{"formula": "Si adatom layer on Si/Ti-terminated Ti5Si3(0001)", "case": "surface cell area 1.44 nm²", "xc": "rev-vdW-DF2", "remark": "the program warned about an electronic state", "q_Bader per adsorbate (average, 6.3 nm⁻²) [e]": -0.30, "work function at a coverage of 16.7 per nm² [eV]": 4.63, "q_Bader per adsorbate (average, 16.7 nm⁻²) [e]": -0.13}
{"formula": "an adlayer of NH on Al-terminated Al3Ti(110)", "case": "1.4 nm² cell", "xc": "rev-vdW-DF2", "q_Bader per adsorbate (average, 12.9 nm⁻²) [e]": -1.59}